First-principles data

## CoPt (100)/PbTe (110) interface, lattice match 2
r2SCAN+rVV10 with HSE06 band edges results
remark: this method failed a lab check: a barrier's change between two metals on one substrate
φ_Bp: 0.580 eV

## LaH2 (111)/PbTe (111) interface
r2SCAN+rVV10 with HSE06 band edges results
remark: this method failed a lab check: a barrier's change between two metals on one substrate
φ_Bp: 1.04 eV

## Cr3Ag on amorphous ZrO2
r2SCAN with HSE06 band edges results
remark: a learned potential made the glass; doubtful
φ_Bp: 3.95 eV

## Nb2AlC (0001)/Ge4As2Te7 (0001) interface
r2SCAN+rVV10 with HSE06 band edges results
remark: this method failed a lab check: a barrier's change between two metals on one substrate
φ_Bp: 0.00659 eV

## 1L BiOCl contacted by Ag (111)
r2SCAN+rVV10 with HSE06 band edges results
remark: this method failed a lab check: a barrier's change between two contacts, against spectra
φ_Bp: 3.80 eV

## Nb (110)/Bi2O2Te (101) interface
r2SCAN+rVV10 with HSE06 band edges results
remark: this method failed a lab check: a barrier's change between two metals on one substrate
φ_Bp: 0.894 eV

## BiPt on amorphous HfO2
r2SCAN with HSE06 band edges results
remark: a learned potential made the glass; doubtful
φ_Bp: 3.54 eV

## monolayer PbI2 on Cd(0001)
r2SCAN+rVV10 with HSE06 band edges results
remark: this method failed a lab check: a barrier's change between two contacts, against spectra
φ_Bp: 2.93 eV

## Ta3Mo on amorphous Al2O3
r2SCAN with HSE06 band edges results
remark: a learned potential made the glass; doubtful
φ_Bp: 4.53 eV

## CoTl deposited on a-ZrO2
r2SCAN with HSE06 band edges results
remark: a learned potential made the glass; doubtful
φ_Bp: 3.85 eV

## a-Hf0.9Be0.1O1.9/4H-SiC insulator-semiconductor interface
r2SCAN with hybrid band edges results
remark: a learned potential made the glass
hole barrier height: 2.16 eV

## MoSi2 (101)/Bi2O2Te (101) interface
r2SCAN+rVV10 with HSE06 band edges results
remark: this method failed a lab check: a barrier's change between two metals on one substrate
φ_Bp: 0.916 eV

## amorphous Si0.7Y0.3O1.59N0.18 on GaN
r2SCAN with hybrid band edges results
remark: a learned potential made the glass
hole barrier height: 0.924 eV

## a-Zn0.6Sn0.4O1.4/GaN insulator-semiconductor interface
r2SCAN with hybrid band edges results
remark: a learned potential made the glass
hole barrier height: 0.831 eV

## SbTi on amorphous Al2O3
r2SCAN with HSE06 band edges results
remark: a learned potential made the glass; doubtful
φ_Bp: 4.16 eV

## Ga3Cu deposited on a-Al2O3
r2SCAN with HSE06 band edges results
remark: a learned potential made the glass; doubtful
φ_Bp: 4.51 eV

## NiSi3 deposited on a-HfO2
r2SCAN with HSE06 band edges results
remark: a learned potential made the glass; doubtful
φ_Bp: 4.01 eV

## Zr3Ti deposited on a-HfO2
r2SCAN with HSE06 band edges results
remark: a learned potential made the glass; doubtful
φ_Bp: 4.31 eV

## Cd deposited on a-ZrO2
r2SCAN with HSE06 band edges results
remark: a learned potential made the glass; doubtful
φ_Bp: 4.11 eV

## W2C (101)/PbS (111) interface
r2SCAN+rVV10 with HSE06 band edges results
remark: this method failed a lab check: a barrier's change between two metals on one substrate
φ_Bp: 0.775 eV

## Y3Ti deposited on a-ZrO2
r2SCAN with HSE06 band edges results
remark: a learned potential made the glass; doubtful
φ_Bp: 4.36 eV

## Co2MnGe (111)/Bi2Se3 (0001) interface
r2SCAN+rVV10 with HSE06 band edges results
remark: this method failed a lab check: a barrier's change between two metals on one substrate
φ_Bp: 1.21 eV

## amorphous MgZrO3 on 4H-SiC
r2SCAN with hybrid band edges results
remark: a learned potential made the glass
hole barrier height: 2.37 eV

## Al3Ca deposited on a-ZrO2
r2SCAN with HSE06 band edges results
remark: a learned potential made the glass; doubtful
φ_Bp: 4.34 eV

## HfSc deposited on a-HfO2
r2SCAN with HSE06 band edges results
remark: a learned potential made the glass; doubtful
φ_Bp: 4.49 eV

## Pt (100)/CsPbCl3 (100) interface
r2SCAN+rVV10 with HSE06 band edges results
remark: this method failed a lab check: a barrier's change between two metals on one substrate
φ_Bp: 0.115 eV

## amorphous P0.8La0.2O2.3 on GaN
r2SCAN with hybrid band edges results
remark: a learned potential made the glass
hole barrier height: 1.31 eV

## AlNi deposited on a-Al2O3
r2SCAN with HSE06 band edges results
remark: a learned potential made the glass; doubtful
φ_Bp: 4.55 eV

## Ba3Ca on amorphous HfO2
r2SCAN with HSE06 band edges results
remark: a learned potential made the glass; doubtful
φ_Bp: 4.65 eV

## AlTl deposited on a-Al2O3
r2SCAN with HSE06 band edges results
remark: a learned potential made the glass; doubtful
φ_Bp: 4.73 eV

## LuTa deposited on a-Al2O3
r2SCAN with HSE06 band edges results
remark: a learned potential made the glass; doubtful
φ_Bp: 4.80 eV

## a-Ta2Zr2O9/GaN insulator-semiconductor interface
r2SCAN with hybrid band edges results
remark: a learned potential made the glass
hole barrier height: 1.02 eV